DFT results

| formula | space group | case | theory | remark | result |
|---|---|---|---|---|---|
| hydroxylated monoclinic ZrO2 (-111) facet with 4.5 μ-OH groups per nm² | - | C atom (in C16H41HfN4; bonded to 2 H, N and C; one of 8 alike) of reacted Hf(NEt2)4 (turned into C16H41HfN4 (with H from the slab, on O)), surface concentration Γ = 0.56 nm⁻² | HSE06 ΔSCF on r2SCAN+rVV10 geometries | not checked against measurements; other products may be lower | core-level C 1s binding-energy shift (relative to C bonded to 2 H, N and C in gaseous Hf(NEt2)4, a mean over 8 such atoms) -0.39 eV |
| interstitial H atom near the interface of an Al2O3 layer on Ge(001) | - | 2.2 Å into the amorphous Al2O3 from interface 2, the lower (001) face of Ge against Al2O3, bonded to 1 O at charge +1, bonded to 1 O at charge -1, Fermi level at the VBM of Ge, against H2 molecules | hybrid DFT (HSE06) | one site in one model; not checked against measurements | defect formation energy in charge state +1 -0.99 eV |
| zincblende zinc(II) sulfide | F-43m, cubic | Zn-site Mg | DD-RSH-CAM | - | nearest-neighbour distance dNN of Mg (neighbour: S), charge 0 2.38 Å; Δr(Mg) from the lattice site, q = 0 0.01 Å |
| Mo replacing Ni at a (011) twin boundary in NiSi (MnP-type) | - | with 1.51 solute atoms per square nanometre | DFT (r2SCAN) | - | smallest distance between an molybdenum atom and any silicon atom 2.33 Å; smallest distance between an molybdenum atom and any nickel atom 2.70 Å; Bader-analysis charge state of the molybdenum solute (negative = electrons gained) 0.14 e; expansion normal to the boundary relative to the clean boundary 0.06 Å |
| Pt(MeCp)Me3 adsorbed on bare hexagonal La2O3(0001) | - | coverage 0.83 per nm², intact | r2SCAN+rVV10 | - | shortest C-La bond length between adsorbate and surface 3.31 Å; largest Δr(Pt–C) upon adsorption 0.060 Å |
| step HCOOH* → HCOO* + H* on hfac-precovered Ir(211) (1.6 hfac/nm²) | - | 1.82 nm² cell, hfac: hexafluoroacetylacetonate | harmonic transition-state theory on optB88-vdW//rev-vdW-DF2 | the same calculation in rev-vdW-DF2 missed its lab check on clean surfaces' barriers | log10 of the rate constant of the forward reaction in s⁻¹ at 200 °C 10.1; log10 of the rate constant of the forward reaction in s⁻¹ at 300 °C 10.6; log10 of the rate constant of the forward reaction in s⁻¹ at 400 °C 10.9; log10 of the site-normalized backward rate constant in s⁻¹ at unit coverages, 300 °C 3.1 |
| TiSi | Pnma | S migration by the interstitial mechanism | DFT (r2SCAN) | not checked against measurements | classical migration barrier in the [010] direction (no zero-point correction) 1.47 eV; zero-point-corrected activation energy for migration in the [010] direction 1.46 eV |
| Mo at the coincidence interface of Cu(111) with Ta-terminated WC-type TaN(0001) | - | substituting on the most open Cu site, one solute atom per 0.66 nm², matched at 4:3 surface cells, rotated by 30°, TaN strained by -0.6% and -0.6% | DFT (r2SCAN) | not checked against measurements; an idealized interface, with no sites tried inside the TaN | impurity segregation energy with respect to the substitutional position in bulk Cu (negative = attractive) -1.13 eV |
| bare α-Al2O3(0001) | - | Al atom (bonded to 3 N, and to 3 O of the surface) of intact adsorbed Al(NMe2)3, coverage 0.73 per nm² | r2SCAN on r2SCAN+rVV10 geometries | partly dissociated, with a bond stretched by over 18% | ground-state Bader charge of Al 2.45 e; final-state partial charge on Al from Bader analysis, including the charge of the core hole 2.63 e; Bader electrons gained by the adsorbate upon core-hole creation (overestimates the charge transfer) 0.29 |
| aqueous-phase reaction of HF with SiH(SiH3)2-SiH3 (Si cluster model) that breaks the Si-Si bond | - | no further explicit waters, etchant at 1 mol/L, direct path with no adduct | ωB97M-V/SMD//B3LYP-D4 | this method missed its lab check | ΔG‡ at 25 °C (maximum rise in G from the reactants or any prior minimum) 187.6 kJ mol⁻¹; log10 of the pseudo-first-order Eyring rate constant per bond in s⁻¹ at 25 °C and 1 mol/L etchant -20.1; log10 k_Eyring (second order, per bond, k in L mol⁻¹ s⁻¹, dilute limit, 25 °C) -20.1 |
| IrO2 | P42/mnm | Cr on Ir's site, rich limits set by the pure elements or spontaneous vacancies, ignoring other compounds | RPBE on r2SCAN geometries | not checked against measurements | solution energy of Cr under Ir-rich conditions, relative to bulk Cr -3.44 eV; solution energy of Cr under O-rich conditions, relative to bulk Cr -5.27 eV |
| polar orthorhombic HfO2 (space group Pca2_1) with 9.38% of the cations replaced by Ga and 9.38% by V | - | no applied stress, one SQS realization with cell contents Hf26Ga3V3O64 | DFT (LDA) | not checked against measurements | average ion-clamped dielectric constant ε∞ 5.60 |
| bare Mo(110) | - | C atom (bonded to O and Cr, and to 3 Mo of the surface; one of 3 alike) of intact adsorbed Cr(CO)6, coverage 0.89 per nm² | RPBE ΔSCF on r2SCAN+rVV10 geometries | not checked against measurements | C 1s BE shift (adsorbate-free surface WF added, ref. C bound to O and Cr in Cr(CO)6 gas) -4.13 eV |
| amorphous HfSiO4 network | - | reaction Si-O + NH3 → Si-NH2 + H-O of one molecule with one Si-O bond, minimum encountered when sampling such bonds | r2SCAN on r2SCAN+rVV10 geometries | the same calculation in r2SCAN+rVV10 missed its lab check on reaction energies; a learned potential made the glass; the search is unsure in glasses with a metal | product-state energy with the free molecule plus empty glass as the zero of energy (negative = more stable) -0.35 eV |
| zinc monoselenide (ZnSe) | - | Zn-site Ga, q = +1, n_def = 1 × 10²⁰ cm⁻³, no scattering by free carriers | r2SCAN + T-matrix and Boltzmann transport | this method missed its lab check on dopants that give free carriers | average inverse relaxation time for phonon-defect scattering at 0.5 THz (mass term only) 8.1e-05 ns⁻¹; average inverse relaxation time for phonon-defect scattering at 1 THz (mass term only) 0.0019 ns⁻¹; average inverse relaxation time for phonon-defect scattering at 1.5 THz (mass term only) 0.021 ns⁻¹; average inverse relaxation time for phonon-defect scattering at 2 THz (mass term only) 0.17 ns⁻¹; average inverse relaxation time for phonon-defect scattering at 3 THz (mass term only) 0.25 ns⁻¹ |
| C diffusion along the [1-100] symmetric tilt boundary with a (11-21) boundary plane in hcp Ru | - | - | DFT (r2SCAN) | this method missed its lab check | relative energy of substitutional C, referenced to the most stable C state there 1.25 eV; interstitial carbon energy relative to the most stable carbon state there 0.00 eV |
| one additional Mg atom in an H-free amorphous SiOC network with 9% C | - | charge state +2, averaged over the lowest-energy site in each cell | DFT (r2SCAN) | the glass is a bond-switching model | net Bader charge of Mg 1.79 e; net spin moment 0.0 Bohr magnetons |
| freestanding HfO2 membrane with (011) faces and 8 cation layers, derived from the polar oIII polymorph (Pca2_1) | - | [001] polar axis, 1×2 in-plane cell, 3 OH⁻ per 74 Å² cell bound to the positive side, each balanced by one H⁺ bound to the negative side | one-shot HSE06 on r2SCAN+rVV10 orbitals and geometries | this method missed its lab check; it may have no barrier to the lower form; sensitive to the arrangement of H; only metastable; the k-mesh can miss a band edge | depth of the bulk valence band maximum below the vacuum level of the positive polar face 7.65 eV; ionisation energy from the bulk band edge (polarisation's negative face) 7.49 eV |
| non-crystalline SiBCN with 8 atom % H (represented by Si28B24N54C8H10) | - | reaction B-N + HBr → B-Br + H-N of one molecule with one B-N bond, at one representative 1.43 Å bond, attacked B coordinated to 2 N and 1 C, leaving N coordinated to 2 B and 1 Si at 107° and 120° to that bond | PBE0-D3(BJ) on r2SCAN+rVV10 geometries | the glass is a bond-switching model; this glass's gap and easiest reactions may be those of defects; the highest of 2 saddles; the attacked bond doesn't fully break | calculated HOMO–LUMO gap of the transition-state cell at Γ 3.87 eV |
| LaLuO3 (perovskite) | - | epitaxial (111) film, -2% in-plane biaxial strain, P21/c symmetry | DFT-PBEsol | not checked against measurements | strain energy with respect to the stress-free structure 37.0 meV per formula unit; average biaxial stress (+ tensile, − compressive) -4.5 GPa |
| Si dangling bond (backed by two O and one Si) with B in place of the Si near the interface of SiO2 on Si(111) | - | 1.4 Å deep in a-SiO2, measured from interface 1 | TASK | one site in one model; one charge is only metastable; includes a wider rearrangement of the stack; its depth differs with its charge; the same calculation in HSE06 missed its lab check | Fermi energy relative to the Si VBM at which charge states +2 and 0 are equally stable -1.29 eV |
| CH2CH2OH adsorbed on Rh(111) precovered with 1.9 (EtCp) per nm² | - | 1.57 nm² cell | rev-vdW-DF2 | - | Bader charge on the adsorbate (net) -0.18 e; work function change upon adsorption, ΔΦ -0.05 eV; top harmonic vibrational frequency of the adsorbed species 3442 1/cm |
| the second intermediate in the aqueous cleavage of the Si-O bond of Si(OH)3-OSi(OH)2F (a cluster model of SiO2) by acid hydrolysis with H3O⁺ | - | 3 further explicit waters, etchant at 1 mol/L, associative path; at this point: adduct | B3LYP-D4/C-PCM | - | Si–O distance to the leaving group 1.931 Å |
| O interstitial in amorphous In-Ga-Zn-O (In:Ga:Zn = 10:1:1) | - | at the position where it settles into a peroxide moiety at charge 0, one O bridging In atoms at 2.17 and 2.21 Å, the other bridging In atoms at 2.16 and 2.24 Å | DFT (r2SCAN) | a learned potential made the glass; not checked against measurements, and a related check on crystals missed; one site in one model; includes a lasting rearrangement of the glass | E(0/2-) - E_VBM 0.91 eV |
| bare NiAl (110) substrate | - | C atom (bonded to H and 2 C; one of 5 alike) of intact adsorbed aniline, surface concentration Γ = 1.08 nm⁻² | r2SCAN ΔSCF on r2SCAN+rVV10 geometries | not checked against measurements | core-level C 1s binding-energy shift (relative to C bonded to H and 2 C in gaseous aniline, a mean over 5 such atoms, after adding the adsorbate-free surface's work function) -0.40 eV; initial-state part of the C 1s shift (relative to C bonded to H and 2 C in gaseous aniline, a mean over 5 such atoms, after adding the adsorbate-free surface's work function) 1.64 eV; final-state (screening) part of the C 1s shift (relative to C bonded to H and 2 C in gaseous aniline, a mean over 5 such atoms, after adding the adsorbate-free surface's work function) -2.04 eV |
| amorphous In2O3 | - | hydroxyl's O at interstitial H (charge +1) | HSE06 on r2SCAN geometries | such values missed their lab check; a learned potential made the glass; some sites aren't minima in HSE06; some sites include a lasting rearrangement of the glass | site-averaged magnitude of C_Q for ¹⁷O (29 sites) 5.20 MHz; minimum magnitude of the ¹⁷O quadrupolar coupling constant C_Q over 29 sites 2.82 MHz; 29-site maximum of the magnitude of C_Q = eQV_zz/h for O-17 6.74 MHz; ¹⁷O NQCC (C_Q) magnitude scatter (1σ, N = 29 sites) 0.92 MHz; magnitude of the ¹⁷O quadrupole coupling constant C_Q (e²qQ/h), mean of 6 sites bonded to 2 In 5.40 MHz; magnitude of the ¹⁷O quadrupole coupling constant C_Q (e²qQ/h), mean of 22 sites bonded to 3 In 5.17 MHz |
| amorphous SiO2 with a surface OH density of 4.1 nm⁻² | - | band of the Si-O stretch of OH bonded to Si (mixed with the bend of OH bonded to Si; motion of the slab's own bonds; the higher in wavenumber of 2 such; one mode per cell) at the reacting site before the step O-H* + O-SiH3* → (O)2SiH2* + H2 (earlier: SiH3(NiPr2) binds at O-H and loses NiPr2 as HNiPr2), simulation cell of 1.5 nm² | DFT-PBEsol | such values missed their lab check in r2SCAN+rVV10; one small patch, and a learned potential made the glass | harmonic frequency 1051 1/cm |
| amorphous Ga2O3 | - | O atom (neighbours Ga at 1.80 Å (which has 4 O), Ga at 1.83 Å (4 O); 2.9 Å from the defect) at an O vacancy holding two H (charge 0; as two H on metals; the missing O was bonded to 3 Ga; nearest metals Ga at 1.7 Å, Ga at 2.1 Å, Ga at 2.9 Å, Ga at 3.2 Å and Ga at 3.5 Å) | DFT (r2SCAN) | such values missed their lab check; a learned potential made the glass | ¹⁷O quadrupolar coupling constant C_Q 5.47 MHz; quadrupole asymmetry parameter η 0.77 |
| cubic cobalt disilicide (CoSi2) | Fm-3m, cubic | vanadium interstitial | RPBE on r2SCAN geometries | not checked against measurements | solution energy of V relative to bulk V -0.81 eV |
| H_i in a-Ga-Zn-O (Ga:Zn = 5:1) | - | 174-atom model no. 2 | HSE06 (relaxed in HSE06) + transition-state theory with r2SCAN prefactors | a learned potential made the glass; the activation energy is too high, to judge by measurements | activation energy for defect diffusion (charge +1, 100–400 °C) 0.73 eV |
| amorphous indium gallium zinc oxide with an atomic ratio of In:Ga:Zn = 2:1:2 | - | O atom (of a hydroxyl; neighbours In at 2.06 Å (which has 6 O), In at 2.12 Å (6 O); H at 0.999 Å; 1.0 Å from the defect) at interstitial H (charge -1; as a hydroxyl; nearest metals Zn at 2.6 Å, In at 2.6 Å, In at 2.9 Å, In at 2.9 Å and In at 3.0 Å) | DFT (r2SCAN) | such values missed their lab check; a learned potential made the glass; it may ionize in a larger cell; metals trap two of the electrons, and in HSE06 such forms are almost never as stable as charge +1; the sign means little, as η is near 1 | ¹⁷O quadrupolar coupling constant C_Q 5.40 MHz; quadrupole asymmetry parameter η 0.86 |
| a-Al2O3/a-SiO2 stack | - | Si atom (bonded to 4 O at 1.59 to 1.83 Å; 2.3 Å from the defect's centre; 2.2 Å into the amorphous SiO2 from the interface) at an O vacancy (charge +2; 3.1 Å into the amorphous SiO2 from the interface) in a stack | r2SCAN ΔSCF on HSE06 geometries | atoms' shifts narrowly missed their lab check; one small model of the interface; atoms move off their sites; the frozen core made Si's shifts 12% too large in test molecules; not converged with the cell's size | Si 2p XPS peak shift toward higher binding energy from the average position inside the amorphous SiO2 before the defect is introduced 1.90 eV |